CaNbF6 (C2/m); r²SCAN; E_VBM − E_VBM(opposite spin) 5.49 eV; spin splitting between the conduction band edges 0.45 eV
V12O29 (P-1); r²SCAN+U; E_VBM − E_VBM(opposite spin) 1.68 eV; spin splitting between the conduction band edges 0.03 eV
SrRhTeO6 (P312); r²SCAN; E_VBM − E_VBM(opposite spin) 0.23 eV; spin splitting between the conduction band edges 1.98 eV
GdBiBr6 (C2); r²SCAN+rVV10; E_VBM − E_VBM(opposite spin) 0.03 eV; spin splitting between the conduction band edges 0.69 eV
Li4Cr3Ti5O16 (Cm); r²SCAN+U; E_VBM − E_VBM(opposite spin) 2.01 eV; spin splitting between the conduction band edges 0.02 eV
TlCdMoF6 (P-31c); r²SCAN+U; E_VBM − E_VBM(opposite spin) 1.43 eV; spin splitting between the conduction band edges 0.05 eV
AgCo2F12 (P-1); r²SCAN+U+rVV10; E_VBM − E_VBM(opposite spin) 0.06 eV; spin splitting between the conduction band edges 0.17 eV
HgNpCl5 (P-1); r²SCAN+rVV10; E_VBM − E_VBM(opposite spin) 0.46 eV; spin splitting between the conduction band edges 0.59 eV
Na3MnTi2Te6 (C2/m); r²SCAN+rVV10; E_VBM − E_VBM(opposite spin) 0.23 eV; spin splitting between the conduction band edges 0.38 eV
CaEu(OH)2Cl2 (P3m1); r²SCAN; E_VBM − E_VBM(opposite spin) 4.95 eV; spin splitting between the conduction band edges 0.16 eV
C12H18MnO14S2 (P-1); r²SCAN+U+rVV10; E_VBM − E_VBM(opposite spin) 1.02 eV; spin splitting between the conduction band edges 0.00 eV
C11H14Cl2F4N2OOs (P-1); r²SCAN+rVV10; E_VBM − E_VBM(opposite spin) 0.54 eV; spin splitting between the conduction band edges 0.32 eV
CeAgMnF6 (P-31c); r²SCAN+U; E_VBM − E_VBM(opposite spin) 1.67 eV; spin splitting between the conduction band edges 0.26 eV
Na3PaF7 (Cm); r²SCAN; E_VBM − E_VBM(opposite spin) 5.34 eV; spin splitting between the conduction band edges 0.13 eV
C24H32CuN8O4S2 (P-1); r²SCAN+rVV10; E_VBM − E_VBM(opposite spin) 0.04 eV; spin splitting between the conduction band edges 1.34 eV
KCdUTe3 (P21/m); r²SCAN+rVV10; E_VBM − E_VBM(opposite spin) 1.54 eV; spin splitting between the conduction band edges 0.31 eV